Simulation summary

[revTPSS] Rb2LuGaBr6 (space group R-3) (remark: doubtful: it includes the strain energy of another functional's geometry): formation energy = -1.70 eV/atom
[optB88-vdW] Mo3Ag (space group Immm): formation energy = 0.44 eV/atom
[DFT-HSE06] Ga2BiLaO6 (space group R3): formation energy = -2.13 eV/atom
[PET-MAD-S 1.6+D3(BJ) (machine-learned potential)] FrZnI3 (space group P63/mmc): formation energy = -1.32 eV/atom